DFT results

With r²SCAN, we obtain for NbVMn [Imma] an average spin moment per V atom including induced moments of 0.61 Bohr magnetons and an average spin moment per Mn atom including induced moments of 1.15 Bohr magnetons.